crystal & symmetry & functional & remark & magnetic moment [μB/atom] & lab value \\
\hline
V5F18 & P-31m & r2SCAN+U & the magnetic order is undecided & 0.3 & - \\
LaGeCl7 & P-3 & HSEsol & - & 0.0 & - \\
tetragonal scheelite BiVO4 & I41/a & r2SCAN+U & - & 0.0 & - \\
NiMnO3 & R3c & DFT-r2SCAN & - & 0.2 & NiMnO3 (ilmenite, R-3): saturation moment per atom = 0.14 μB (approximate, per formula unit) \\
Cs2HfO3 & Cmcm & r2SCANh & - & 0.0 & - \\
ZrMnSn & P-62m & DFT-r2SCAN & - & 1.0 & - \\
Heusler Ru2NbGa & - & DFT-PBE & - & 0.0 & - \\
NaLiBa2F6 & R-3 & DFT-PBEsol & - & 0.0 & - \\